DFT results

C3 Cd2 N6 Sr1 (C2/m, No. 12) was studied in r2SCAN, where its volume per atom equals 14.4 Å3/atom. Within HSE06, Ti6N (Cmmm) is found to have a volume per atom of 15.0 Å3/atom. CdHg3S3Te (Pmn21) was studied in PET-OMat-S (machine-learned potential), where its volume per atom equals 29.1 Å3/atom. S5 Se1 Zn6 (C222, No. 21) was studied in PET-OMat-S+D3(BJ) (machine-learned potential), where its volume per atom equals 20.0 Å3/atom. Within PBEsol, Cs1 La1 O6 Ti2 (C2/m, No. 12) is found to have a volume per atom of 17.2 Å3/atom. Within PET-MAD-S 1.6 (machine-learned potential), Al1 B1 N2 (R3m, No. 160) (+1% biaxial strain in the (0001) plane) is found to have a volume per atom of 8.3 Å3/atom. Within CHGNet 0.3.0 (machine-learned potential), stannite Cu2MnSnSe4 (I-42m, No. 121) (+1% biaxial strain in the (001) plane) is found to have a volume per atom of 24.3 Å3/atom. Ag2 Ge1 S2 Se1 (Cmc21, No. 36) was studied in r2SCAN, where its volume per atom equals 23.5 Å3/atom.